Calculated properties

Ba<sub>4</sub>Pt<sub>3</sub>O<sub>9</sub> (P1, triclinic) / r²SCAN+SOC / spin splitting of the valence band 20 meV / k-linear spin-splitting coefficient of the valence band 0.17 eV Å / magnitude of the conduction-band spin splitting 0.00 meV
Na<sub>2</sub>PtH<sub>6</sub> (Fm-3m, cubic) / r²SCAN+SOC / spin splitting of the valence band 0.00 meV / k-linear spin-splitting coefficient of the valence band 0.00 eV Å / magnitude of the conduction-band spin splitting 0.00 meV / spin-splitting strength α in the conduction band 0.00 eV Å
CsRb<sub>2</sub>PdCl<sub>5</sub> (P4/mbm, tetragonal) / r²SCAN+SOC / spin splitting of the valence band 0.00 meV / k-linear spin-splitting coefficient of the valence band 0.00 eV Å / magnitude of the conduction-band spin splitting 0.00 meV / spin-splitting strength α in the conduction band 0.00 eV Å
Na<sub>3</sub>RuH<sub>7</sub> (P4<sub>2</sub>/mnm, tetragonal) / r²SCAN+SOC / spin splitting of the valence band 0.00 meV / k-linear spin-splitting coefficient of the valence band 0.00 eV Å / magnitude of the conduction-band spin splitting 0.00 meV / spin-splitting strength α in the conduction band 0.00 eV Å
Al2Se2S (Imm2) / r²SCAN+SOC / spin splitting of the valence band 0.00 meV / magnitude of the conduction-band spin splitting 0.00 meV
SrSe (R3m, rhombohedral) / r²SCAN+SOC / spin splitting of the valence band 0.00 meV / k-linear spin-splitting coefficient of the valence band 0.07 eV Å / magnitude of the conduction-band spin splitting 0.00 meV
Na<sub>2</sub>Si<sub>2</sub>S<sub>5</sub> (Cmcm, orthorhombic) / r²SCAN+SOC / spin splitting of the valence band 0.00 meV / k-linear spin-splitting coefficient of the valence band 0.00 eV Å / magnitude of the conduction-band spin splitting 0.00 meV / spin-splitting strength α in the conduction band 0.00 eV Å
RbK2AlP2 (Ibam) / r²SCAN+SOC / spin splitting of the valence band 0.00 meV / k-linear spin-splitting coefficient of the valence band 0.00 eV Å / magnitude of the conduction-band spin splitting 0.00 meV / spin-splitting strength α in the conduction band 0.00 eV Å
KLiTiN<sub>2</sub> (C2/m, monoclinic) / r²SCAN+SOC / spin splitting of the valence band 0.00 meV / k-linear spin-splitting coefficient of the valence band 0.00 eV Å / magnitude of the conduction-band spin splitting 0.00 meV / spin-splitting strength α in the conduction band 0.00 eV Å
BiSeBr (Pnma, orthorhombic) / r²SCAN+SOC / spin splitting of the valence band 0.00 meV / k-linear spin-splitting coefficient of the valence band 0.00 eV Å / magnitude of the conduction-band spin splitting 0.00 meV / spin-splitting strength α in the conduction band 0.00 eV Å
PdSO<sub>3</sub> (P2<sub>1</sub>/m, monoclinic) / r²SCAN+SOC / spin splitting of the valence band 0.00 meV / k-linear spin-splitting coefficient of the valence band 0.00 eV Å / magnitude of the conduction-band spin splitting 0.00 meV / spin-splitting strength α in the conduction band 0.00 eV Å
RbBaNbSe<sub>4</sub> (P2<sub>1</sub>/m, monoclinic) / r²SCAN+SOC / spin splitting of the valence band 0.00 meV / k-linear spin-splitting coefficient of the valence band 0.00 eV Å / magnitude of the conduction-band spin splitting 0.00 meV / spin-splitting strength α in the conduction band 0.00 eV Å
SrY<sub>2</sub>Si<sub>3</sub>O<sub>10</sub> (P-1, triclinic) / r²SCAN+SOC / spin splitting of the valence band 0.00 meV / k-linear spin-splitting coefficient of the valence band 0.00 eV Å / magnitude of the conduction-band spin splitting 0.00 meV / spin-splitting strength α in the conduction band 0.00 eV Å
RbCdBr<sub>2</sub>F (P2<sub>1</sub>/m, monoclinic) / r²SCAN+SOC / spin splitting of the valence band 0.00 meV / k-linear spin-splitting coefficient of the valence band 0.00 eV Å / magnitude of the conduction-band spin splitting 0.00 meV / spin-splitting strength α in the conduction band 0.00 eV Å
La2Si3O9 (C2/m) / r²SCAN+SOC / spin splitting of the valence band 0.00 meV / k-linear spin-splitting coefficient of the valence band 0.00 eV Å / magnitude of the conduction-band spin splitting 0.00 meV / spin-splitting strength α in the conduction band 0.00 eV Å
LiPb<sub>2</sub>IO<sub>6</sub> (C2/m, monoclinic) / r²SCAN+SOC / spin splitting of the valence band 0.00 meV / k-linear spin-splitting coefficient of the valence band 0.00 eV Å / magnitude of the conduction-band spin splitting 0.00 meV / spin-splitting strength α in the conduction band 0.00 eV Å